{"formula": "ZnLaSi", "sg": "P63/mmc", "case": "neutral vacant La site (site 2 of 2), cell size N_atoms = 36", "xc": "HSE06 hybrid DFT", "density of states within about 0.4 eV of the Fermi level [states/eV per atom]": 0.448}
{"formula": "MgZnHfO4", "sg": "Imma", "case": "neutral Zn-on-Hf antisite, 28-atom cell", "xc": "DD-PBE0", "computed gap between filled and empty levels [eV]": 0.000, "net spin moment of the cell [μB]": 2, "largest spin moment on one atom [μB]": 0.302}
{"formula": "SnCoCuSe4", "sg": "Imma", "xc": "PET-OMat-S (machine-learned potential)", "energy of formation [eV/atom]": -0.3}
{"formula": "YMn2Ga4", "sg": "I4/mmm", "case": "(101) surface, 4.0 Å film", "xc": "HSEsol", "remark": "doubtful: it includes the strain energy of another functional's geometry", "surface energy [J/m2]": 1.0}
{"formula": "CuYSTe", "sg": "P21/c", "case": "(010) slab, 3.7 Å thick layer", "xc": "HISS+SOC", "electron affinity [eV]": 2.3}
{"formula": "Bi2Sc2La2P", "sg": "I4/mmm", "xc": "r2SCAN meta-GGA", "volume [Å³/atom]": 29}
{"formula": "Zr4N5", "case": "(100) film, about 11 Å thick, with P for the outermost N", "xc": "r2SCAN meta-GGA", "density of states within about 0.2 eV of the Fermi level [states/eV per atom]": 0.162}
{"formula": "NbTa2AsP2", "sg": "Amm2", "case": "(010) slab, 14.9 Å thick layer", "xc": "vdW-DF", "remark": "doubtful: it includes the strain energy of another functional's geometry", "surface energy [J/m2]": 2.4}
{"formula": "Sn4Pd2La3", "sg": "C2/m", "xc": "DFT (PBEsol)", "density of states within about 0.2 eV of the Fermi level [states/eV per atom]": 0.584}
{"formula": "Sn3Sr2O8", "sg": "C2/m", "xc": "DFT (PBEsol)", "remark": "doubtful", "hole mass (harmonic mean over directions) [m_e]": 5.080}
{"formula": "Mo4W3Ta2", "sg": "P-3m1", "case": "Fe on the Mo site (next to 1 Mo, 3 Ta and 4 W), 1 out of 16", "xc": "DFT (PBEsol)", "lattice constant a [Å]": 4.454, "lattice constant c [Å]": 8.253, "mean distance from the doped site to its 8 nearest neighbours [Å]": 2.706, "change in volume per atom [%]": -0.689}
{"formula": "Mo2WTa3", "sg": "P4/mmm", "case": "(110) slab, 4.5 Å thick layer", "xc": "r2SCAN meta-GGA", "mean distance to the nearest neighbour [Å]": 2.659, "distance between the film's outermost nuclei [Å]": 2.138, "shortest distance between two atoms [Å]": 2.657}
{"formula": "GaNi4Sc", "sg": "F-43m", "xc": "DFT (PBEsol)", "density of states within about 0.4 eV of the Fermi level [states/eV per atom]": 0.764}
{"formula": "YZrCo2", "sg": "P4/mmm", "xc": "HSE12s", "density of states within about 0.2 eV of the Fermi level [states/eV per atom]": 0.459, "spin polarisation near the Fermi level [%]": 15.10, "largest spin moment on one atom [μB]": 1.725}
{"formula": "ZnAuNb4C2", "sg": "P-6m2", "case": "neutral vacant Zn site, cell size N_atoms = 32", "xc": "r2SCAN meta-GGA", "density of states within about 0.4 eV of the Fermi level [states/eV per atom]": 0.508}
{"formula": "In3PAsSb", "sg": "P-4m2", "case": "neutral P-on-As antisite defect, 24 atoms per supercell, pure elements as reference", "xc": "r2SCAN meta-GGA", "defect formation energy [eV]": 0.1}
{"formula": "orthorhombic PbCsCl3", "sg": "Pnma", "xc": "HSE06 hybrid DFT", "computed widest gap near the Fermi level [eV]": 3.225, "computed gap between filled and empty levels [eV]": 3.225}
{"formula": "BiMnS2Br", "sg": "C2/m", "case": "(100) slab, 18.7 Å thick layer", "xc": "DFT-LDA", "remark": "not the ground state; doubtful: the gap is so narrow that the bands may be crossed or inverted", "computed band gap [eV]": 0.0}
{"formula": "AgNCO", "sg": "P21/m", "case": "Mg substituting for Ag, 1 in 8", "xc": "rVV10", "remark": "doubtful: it relaxed to a cell whose proportions differ from the given one's by over 8%", "substitution energy [eV]": -2.2}
{"formula": "Zr3PbO8", "sg": "I-42m", "case": "neutral O vacancy (4-fold site), 24-atom cell, from the pure elements", "xc": "SevenNet-0+D3(BJ) (machine-learned potential)", "defect formation energy [eV]": 1.4}
{"formula": "Pd2Ta", "sg": "Immm", "case": "(100) slab, 4.3 Å thick layer", "xc": "r2SCAN+SOC", "remark": "doubtful: it includes the strain energy of another functional's geometry", "surface energy [J/m2]": 2.4}
{"formula": "AgPd2V", "sg": "P4/mmm", "xc": "HSE06 hybrid DFT", "computed band gap [eV]": 0.0}
{"formula": "Ag2SnS2Se", "sg": "Cmc21", "xc": "DFT-LDA", "remark": "doubtful: it includes the strain energy of another functional's geometry", "energy of formation [eV/atom]": -0.2}
{"formula": "B12SbP", "sg": "R3m", "xc": "r2SCAN meta-GGA", "remark": "doubtful: it includes the strain energy of another functional's geometry", "energy of formation [eV/atom]": -0.1}